| Compound | Case | Theory | Remark | Enthalpy of mixing from the two-dimensional end members SnGeO4 and SnGeSe4 of the same structure type [meV/atom] |
|---|---|---|---|---|
| Sn2Ge2Se5O3 | two-dimensional (2D) nanosheet | DFT (PBEsol) | doubtful: the cell and its end members may not have kept one structure | 176.0 |